When Ca2In6Cd (space group P-3m1) is calculated with PBEsol, the atomic volume is 25.8 Å^3/atom. We ran r2SCAN on TiSiGe (space group P2/c) (-3% (010) biaxial strain) and found that its longest Ti–neighbour distance in the first coordination sphere is 3.220 Å and its lattice strain Δd/d0 of the (010) planes is 0.981 %.